When HfSc2N (space group P63/mmc) is calculated with r2SCAN meta-GGA, the total magnetic moment per atom is 0.0 μB per atom. When InBiTe (space group Pnma) is calculated with HSE06 hybrid DFT, the total magnetic moment per atom is 0.0 μB per atom. When Ni5ErH6 (space group P3m1) is calculated with r2SCAN meta-GGA (remark: 4f moments left out; the magnetic order is undecided), the total magnetic moment per atom is 0.1 μB per atom. We ran r2SCAN meta-GGA on monoclinic Bi2O3 and found that its total magnetic moment per atom is 0.0 μB per atom. We ran r²SCAN+D4 on V2C (space group P-3m1) and found that its total magnetic moment per atom is 0.0 μB per atom. When IrLa5Se4 (space group I4/mmm) is calculated with optB86b-vdW, the total magnetic moment per atom is 0.0 μB per atom. We ran r2SCAN meta-GGA on In3MgSc4 (space group Pmma) and found that its total magnetic moment per atom is 0.0 μB per atom. We ran r²SCAN+rVV10 on AlSc3O6 (space group R-3) and found that its total magnetic moment per atom is 0.0 μB per atom. When CdAl4As4S (space group P1) is calculated with r2SCAN meta-GGA, the total magnetic moment per atom is 0.0 μB per atom. We ran r²SCAN+rVV10 on PbBaCl2F2 (space group P4mm) and found that its total magnetic moment per atom is 0.0 μB per atom. We ran r2SCAN meta-GGA on ZrSc5N6 (space group C2/m) and found that its total magnetic moment per atom is 0.0 μB per atom. When ZnY2Si (space group P21/m) is calculated with r2SCAN meta-GGA, the total magnetic moment per atom is 0.2 μB per atom. When A15 IrMo3 is calculated with r2SCAN meta-GGA, the total magnetic moment per atom is 0.0 μB per atom. We ran r2SCAN meta-GGA on Pd4Ge (space group P-1) and found that its total magnetic moment per atom is 0.0 μB per atom. We ran r2SCAN meta-GGA on TlBS3 (space group P21/c) and found that its total magnetic moment per atom is 0.0 μB per atom. When monoclinic double perovskite NbYSr2O6 is calculated with r2SCAN meta-GGA, the total magnetic moment per atom is 0.0 μB per atom.